Computed values

Formula & Symmetry & Case & Method & Result \\
\hline
rocksalt indium(III) arsenide & - & silicon at the indium position, 25% Si-doped & PBEsol+SOC & density of states within about 0.4 eV of the Fermi level 0.441 states/eV per atom \\
Po & Pm-3m & (001) surface, 9.9 Å film & HSE & work function 4.3 eV \\
NaReF6 & Fm-3m & - & optB88-vdW & density of states within about 0.4 eV of the Fermi level 0.519 states/eV per atom; spin polarisation near the Fermi level 99.82 %; largest spin moment on one atom 1.404 μB \\
InAlNSb(11$\bar{2}$0) surface & P3m1 & 5.8 Å thin film & r²SCAN & electron affinity 4.8 eV \\